{"formula": "a regular Si-O bond near the interface of amorphous SiO2 on amorphous InGaZnO4", "case": "0.4 Å into the amorphous InGaZnO4 from interface 1, total charge 0, reaction: among the atoms of Si-O + a free H atom, a step that breaks In-O, In-O and Zn-O and forms In-O, Zn-O, Zn-O and O-H", "xc": "r²SCAN+rVV10", "remark": "one path at one site in one model; a more direct path may be much lower; not checked against measurements", "energy of the transition state relative to the neutral site alone and a free H atom [eV]": 0.46}